Calculations on the reaction Mo(CH2CHCH2)Cp(CO)2* → Mo(CH2CHCH2)(CO)2* + (Cp)* on Mo(321) precovered with 1.8 CH2CHCH2 per nm² (A = 1.67 nm²) with rev-vdW-DF2 (remark: the layer rearranges into a higher form than its reference, and a lower one may exist; the search may have missed a lower arrangement of the layer) yield a transition-state Mo–C bond length for the bond being broken of 3.28 Å, a rigid-slab imaginary frequency at the first-order saddle point, given as a positive number of 75 cm^-1, a q_ads(TS), net Bader charge of -3.27 e and a zero-point vibrational energy correction to the forward reaction barrier of -0.06 eV.